Calculated properties

formula, space group, method, mixing energy relative to CdSe and MgSe in the F4̄3m structure [meV per atom]
Mg₃CdSe₄, "P4̄3m, #215", PET-MAD-S 1.6 (machine-learned potential), 0.517